DFT results

r²SCAN run on Ru (P63/mmc), cleavage through a sheet of interstitial H in the (0001) plane, 3.95 H per nm² or 1 per 4 primitive cells of the plane, neutral cell, cut between atomic planes 2.13 Å apart, with H in the crystal before cleaving (remark: estimated from the stress that remains) finished: dilation normal to the plane of the sheet = 0.02 Å